First-principles data

GGA-PBEsol predicts that C (space group Fd-3m) has a bulk modulus of 451 GPa. Measurements on it find a bulk modulus of 440 GPa (diamond).
HSE predicts that GaAsS4 (space group I-4, No. 82) (lattice fixed to that of InAsS4) has a bulk modulus of 14 GPa.
PET-OMat-S (machine-learned potential) predicts that Zr3CN2 (space group P63/mmc) has a bulk modulus of 225 GPa.
r²SCAN gives BaSrTe2O8 (space group P-3m1) a bulk modulus of 47 GPa.